1. Ge3Hf3N8 (P-6, no. 174): rSCAN effective mass of electrons 0.33 m_e
2. chalcopyrite MgSiP2 (I-42d, no. 122), +1.6% [001] uniaxial strain: PBEsol effective mass of electrons 0.34 m_e
3. SiPCl (Ima2, no. 46): LDA effective mass of electrons 0.68 m_e
4. Tl3SbTe3 (R3m): PBE effective mass of electrons 0.20 m_e
5. ScInN2 (C2/m), -0.5% biaxial strain in the (001) plane: LDA effective mass of electrons 0.43 m_e
6. ordered CuGa0.5Al0.5O2 (P-3m1, no. 164), +1% [0001] uniaxial strain: revPBE+D3(BJ) effective mass of electrons 0.53 m_e
7. zinc-blende AlP (F-43m), +0.75% shear strain between [110] and [001]: PBE+D3 (remark: doubtful) effective mass of electrons 0.32 m_e
8. AlGaInP3 (Cm, no. 8), -4.5% [010] uniaxial strain: PBE (remark: doubtful) effective mass of electrons 0.38 m_e
9. Cd2Zn6S5Se3 (P3m1), +1.5% biaxial strain in the (11-20) plane: PBEsol effective mass of electrons 0.12 m_e
10. MnS (Cmc21, no. 36): PBEsol (remark: doubtful) effective mass of electrons 1.39 m_e
11. Na2O6IBr (Cm): PBEsol (remark: doubtful) effective mass of electrons 3.38 m_e
12. ordered Ge0.25Si0.75O2 (C2/m, no. 12): revPBE+D3(BJ) effective mass of electrons 0.44 m_e
13. MgSc2PbO6 (P-6m2): PBE effective mass of electrons 0.60 m_e
14. PdK2Br4 (P4/mmm, no. 123): PBE effective mass of electrons 0.85 m_e
15. ordered Ba0.5Sr0.5HfO3 (P4/mmm, no. 123), shear strain of +1.2% between the [110] and [001] directions: SCAN (remark: doubtful: the result may have an error that comes from the set-up or the analysis) effective mass of electrons 0.50 m_e
16. ReVS4, sheet, +2% equibiaxial in-plane strain: GLLB-SC effective mass of electrons 0.50 m_e
17. ScTlF4 (P4/mmm, no. 123): PBE effective mass of electrons 0.59 m_e
18. ordered Hf0.75Ti0.25Se2, sheet, uniaxial strain of +1% in the sheet plane, transverse to the shortest primitive vector, no Poisson relaxation: PBE (remark: doubtful: the gap is so narrow that the bands may be inverted) effective mass of electrons 0.45 m_e
19. ordered Zr0.5Hf0.5O2 (Pnc2, no. 30): PBEsol effective mass of electrons 1.25 m_e
20. Zn3Hg3S5Se (P3m1, no. 156): PBE+D3 effective mass of electrons 0.07 m_e
21. GeSiN2O (Cm, no. 8), +0.5% [100] uniaxial strain: PBEsol effective mass of electrons 0.45 m_e
22. MgO (Fm-3m), -0.75% uniaxial strain along [110]: PBE effective mass of electrons 0.34 m_e
23. ordered AlP0.25As0.75 (Pmm2, no. 25): PBE effective mass of electrons 0.31 m_e
24. Ti2SrPbO6 (Pmm2, no. 25), at the lattice parameters of PbSrHf2O6: r2SCAN (remark: doubtful) effective mass of electrons 0.99 m_e